Simulation summary

CCSD(T)//ωB97X-D3(BJ) gives gaseous GeMe3(SMe) (name: (methanethiolato)trimethylgermane) (remark: not checked against measurements) a vertical ionization energy of 8.52 eV and an adiabatic ionization energy of 8.26 eV.

BEEF-vdW on rev-vdW-DF2 geometries gives an ordered monolayer of the thiol C8H18S (R-SH → RS* + H*, R = octyl, H* on a surface anion) on bare tetragonal SrTiO3(001), TiO2-ended (remark: this kind of calculation missed its lab check; at one density or more, protons moved, so the layer isn't quite the equation's product) a packing density with the lowest energy per molecule (out of 3.3 and 4.95) of 3.30 molecules/nm².

transition-state theory with Eckart tunneling on PBE0-D3(BJ)//ωB97X-D3(BJ) gives the gas-phase protolysis SiH(CH3)(OH)2 + H2O → SiH(OH)3 + CH4 (remark: the same calculation in ωB97M-V missed its lab check on rates) a log10 of the rate constant in cm³ molecule⁻¹ s⁻¹ (100 °C, high-pressure limit) of -34.6, a log10 of the rate constant in cm³ molecule⁻¹ s⁻¹ (200 °C, high-pressure limit) of -30.5, a log10 of the rate constant in cm³ molecule⁻¹ s⁻¹ (300 °C, high-pressure limit) of -27.8 and a log10 of the rate constant in cm³ molecule⁻¹ s⁻¹ (400 °C, high-pressure limit) of -25.8.

PBEsol on HSE06 geometries gives Ge on Ga's site next to Zn on Ga's site in β-Ga2O3 (C2/m) (charge +1, spin 1/2, on the Ga site with 4 O at a mean 1.84 Å and the Ga site with 4 O at a mean 1.84 Å, about C1 symmetry, nucleus: Ga with 4 O at 1.83 to 1.87 Å, 3.27 Å from the atom with the most spin) a quadrupole coupling eQVzz/h of ⁶⁹Ga of 18.9 MHz and a net spin on the atom (in its Voronoi cell) of -0.001 electrons.

HSE06 gives an interstitial O defect in the near-interface region of a HfO₂/SiO₂/Si₀.₇₅Ge₀.₂₅(001) stack with the Si₀.₇₅Ge₀.₂₅ strained to match Si (0.9 Å inside the amorphous SiO₂ layer from interface 1, the top (001) Si₀.₇₅Ge₀.₂₅ face, coordinated by 2 Si when q = 0 and by 2 Si when q = -2) (remark: one site in one model; a metastable level; its rebonding leaves an atom further out short of a bond; the defect moves or rebonds away from this site; not converged with the cell's size; this method missed its lab check) a transition level above valence band of Si0.75Ge0.25 (0/-1) of 0.55 eV, a transition level below conduction band of Si0.75Ge0.25 (0/-1) of 0.36 eV, a transition level above valence band of amorphous SiO2 (0/-1) of 4.71 eV, a transition level below conduction band of amorphous SiO2 (0/-1) of 2.76 eV, a transition level above valence band of amorphous HfO2 (0/-1) of 4.01 eV and a transition level below conduction band of amorphous HfO2 (0/-1) of 1.55 eV.

DD-r²SCAN gives a complex of Ca replacing Hf and F at an interstitial site (Ca_Hf–Fᵢ) in baddeleyite-type HfO₂ (overall spin moment 1 μB when the defect charge is -2, 0 μB when it is -3, metastable arrangement when it is -3) (remark: one charge is never the lowest (negative U); such values missed their lab check) an emission width at 0 K (electron capture at charge -2) of 0.67 eV.

HSE06 predicts that the oxygen vacancy with an added nitrogen atom near the interface of Al₂SiO₅ deposited on GaN(0001) (amorphous Al₂SiO₅ on GaN(0001) (Ga face), interface no. 1, 0.8 Å from the interface into the Al₂SiO₅) (remark: one site in one model; this method missed its lab check) has an isotropic N-14 hyperfine coupling of the atom with the most spin (charge state +3) of 24.9 MHz.

PBEsol predicts that a CaTiO₃-based perovskite alloy with 1 Ba on the Ca sublattice and 1 Hf on the Ti sublattice per 8 formula units (single stress-free SQS cell, P1) (remark: not checked against measurements) has a calculated band gap of 2.6 eV.

r²SCAN+rVV10//rev-vdW-DF2 gives CH₃ adsorbed on Si-terminated MnP-type RhSi(011) (axes b < a < c) precovered with 8.8 Cl per nm² (cell cross-section 1.58 nm^2) (remark: the same calculation in rev-vdW-DF2 missed its lab check on clean surfaces) an adsorption energy (negative if bound) of -1.93 eV and a change in adsorption energy from the clean surface (positive if weaker) of 0.66 eV.

HSE06 predicts that Mg replacing Zr (Mg_Zr) in monoclinic ZrO₂ (P2₁/c) (total spin moment of 2 μB in the +2 charge state and 1 μB in the +1 charge state) (remark: the same atoms are lower as another defect) has a mass-weighted displacement ΔQ between the charge states (+2/+1) of 2.57 amu^½ Å and a largest displacement of an atom between the charge states (+2/+1) of 0.15 Å.

r²SCAN gives a complex of B replacing Ga and a Ga vacancy defect (B_Ga–v_Ga) in GaN (total spin moment of 2 μB in the -1 charge state and 1 μB in the -2 charge state) (remark: the carrier moves to other atoms on the way, and a lower barrier may exist; such barriers missed their lab check, and real ones can be far lower) a classical capture barrier from the configuration-coordinate curves (electron capture at charge -1) of 0.37 eV and a Marcus capture barrier (electron capture at charge -1) of 0.27 eV.

PBEsol ΔSCF on r²SCAN geometries predicts that Sc replacing Hf (Sc_Hf) in zircon-type HfSiO₄ (charge -1, atom: O with 1 Si at 1.61 Å, 1 Sc at 2.13 Å and 1 Hf at 2.21 Å, 2.1 Å from the defect) (remark: such values missed their lab check) has a core-level O 1s binding-energy shift (relative to the perfect crystal) of -0.66 eV.

HSE06 on r²SCAN+rVV10 geometries gives antipolar orthorhombic Pbca Hf₀.₅Zr₀.₅O₂ with a strontium cation fraction of 6.25% and a compensating oxygen-vacancy concentration of 3.12% of O sites (epitaxially strained to the (001) plane of the polar phase at -2% biaxial strain, in its own lowest-energy orientation, single Hf₁₅Zr₁₅Sr₂O₆₂ SQS) (remark: not checked against measurements) an energy relative to the polar Pca21 film of -50.8 meV per formula unit.

optB88-vdW//rev-vdW-DF2 predicts that the reaction Ir(EtCp)(chd)* → Ir(cyclo[C(CHCH3)CHCHCHCH])(chd)* + H* on Ir(211) precovered with 7.7 CO per nm² (1.82 nm² cell, chd: 1,3-cyclohexadiene) (remark: the same calculation in rev-vdW-DF2 missed its lab check on clean surfaces' barriers; the barrier may be far too high, as the path may not begin at the reactant's lowest pose; the clean surface's value is doubtful; it binds differently on the clean surface) has an energy of the transition state less that on the clean surface, both relative to the gas of 3.78 eV.

G0W0@ωB97X-D3(BJ)//ωB97X-D3(BJ) predicts that gaseous SiCl2(thf) (name: dichloro(tetrahydrofuran)silicon) (remark: not checked against measurements) has a binding energy of occupied level 17 (counted from the highest, with levels of like energy grouped) of 20.9 eV, a binding energy of occupied level 18 (counted from the highest, with levels of like energy grouped) of 21.0 eV, a binding energy of occupied level 19 (counted from the highest, with levels of like energy grouped) of 24.2 eV, a binding energy of occupied level 20 (counted from the highest, with levels of like energy grouped) of 24.6 eV, a binding energy of occupied level 21 (counted from the highest, with levels of like energy grouped) of 24.6 eV and a binding energy of occupied level 22 (counted from the highest, with levels of like energy grouped) of 26.2 eV.

PBEsol on rescaled r²SCAN geometries predicts that Al3Hf (I4/mmm) (D022 structure) (remark: not checked against measurements) has a bulk ballistic conductance per area at 300 K (along [1-10]) of 0.462 ×10¹⁵ S/m².

HSE06 predicts that C_i point defect near the interface of a-HfO₂ on a-In₃GaZn₂O₈ (0.9 Å into the amorphous In3GaZn2O8 from interface 2, bonded to 3 O at charge +4, bonded to 1 In + 2 O at charge +2) (remark: one site in one model; one charge is only metastable; the glass itself may hold the carrier; includes a wider rearrangement of the stack; not converged with the cell's size; its depth differs with its charge; this method missed its lab check; includes rebonding) has a mass-weighted displacement ΔQ between the charge states (+4/+2) of 38.2 amu^½ Å.

HSE06 on r²SCAN geometries gives an O atom (bonded to 3 In at 2.08 to 2.24 Å) in amorphous In-Ga-Zn oxide (In:Ga:Zn = 10:1:1) (defect-free, quenched sample 5) (remark: such values missed their lab check; a learned potential made the glass) a quadrupole coupling C_Q of ¹⁷O of 6.32 MHz.

ωB97M-V//r²SCAN+rVV10 gives the reaction O-SbCl2* + H2O + H2O → O-SbCl(OH)* + HCl + H2O (co-reactant's ligand exchange; following O-H* + SbCl3 → O-SbCl2* + HCl; the grafted Sb is bonded to one O of the surface) on α-cristobalite SiO₂(101) terminated by 4.9 non-geminal single silanol groups per nm² (periodic surface cell, 1.63 nm²) (remark: not checked against measurements) a co-adsorption energy of both molecules before reaction (negative if bound) of -1.16 eV, a reaction energy (from the separated reactants to the separated products) of 0.54 eV, a reaction energy (from the separated reactants to the separated products, at the best site found) of 0.34 eV, a reaction energy (from the separated reactants to the adsorbed products, before desorption) of -0.57 eV and a desorption energy of both gaseous products of 1.11 eV.

RPBE on r²SCAN geometries predicts that Sc impurity in Ta₂N (P-31m) (element-rich limits at μ_i = μ_i(pure element) or where a vacancy formation energy reaches zero, other compounds neglected) (remark: the same calculation in r2SCAN missed its lab check) has an equilibrium activation energy of diffusion by Ta vacancies, from its most stable site (Ta-rich) of 5.79 eV and an equilibrium activation energy of diffusion by Ta vacancies, from its most stable site (N-rich) of 4.62 eV.

HSE06 on r²SCAN geometries gives an H atom (of a hydroxyl; nearest O at 0.983 and 1.89 Å; its O has In at 2.16 Å (which has 6 O), In at 2.32 Å (6 O), In at 2.48 Å (6 O)) at interstitial H (charge -1; as a hydroxyl; nearest metals In at 2.5 Å, In at 2.5 Å, Zn at 2.5 Å, In at 2.8 Å and In at 3.0 Å) in amorphous In-Ga-Zn oxide (In:Ga:Zn = 4:1:1) (remark: such values missed their lab check, which had only other elements; a learned potential made the glass; metals trap two of the electrons, and in HSE06 such forms are almost never as stable as charge +1; includes a lasting rearrangement of the glass) a quadrupole coupling C_Q of ²H of 0.241 MHz and a field-gradient asymmetry η of 0.06.

ωB97M-V/SMD//B3LYP-D4 gives the hydrolytic cleavage of the Si-C bond in aqueous Si(CH₃)(OH)₂-CH₃ (a cluster representing a low-k OSG dielectric) (direct mechanism in pure water, no adduct, 3 extra explicit H2O, alternative to the lowest-energy path found) (remark: this method missed its lab check) a Gibbs energy barrier at 25 °C (largest rise from the reactants or any minimum reached first) of 221.9 kJ/mol.

harmonic transition-state theory on RPBE//rev-vdW-DF2 predicts that the reaction Ru(EtCp)2* → Ru(EtCp)* + (EtCp)* on Al-terminated RuAl(100) precovered with 1.2 (EtCp) per nm² (1.61 nm² cell) (remark: the barrier may be too high, as the path starts above the reactants' lowest state; the layer rearranges into a higher form than its reference, and a lower one may exist; the search may have missed a lower arrangement of the layer; the saddle is mainly another motion than the bond's breaking; may be too fast, as any rise to the separated fragments isn't counted; the reactant is unbound in this method, so this means little) has a log10 of the forward rate constant in s⁻¹ (200 °C) of -15.9, a log10 of the forward rate constant in s⁻¹ (300 °C) of -10.9 and a log10 of the forward rate constant in s⁻¹ (400 °C) of -7.3.

rev-vdW-DF2 predicts that O₃* on Rh(211) at an EtCp precoverage of 1.7 nm⁻² (cell cross-section 1.78 nm^2) (remark: includes a transfer of charge that depends on the cell, and is probably overstated; an adsorbed state may be short-lived; only a state on top of the layer, and a chemisorbed one may have been missed; it may split as it lands) has a net Bader charge on the adsorbate of -0.48 e, a work function change on adsorption of 0.79 eV and a highest harmonic wavenumber of the adsorbate of 1035 cm-1.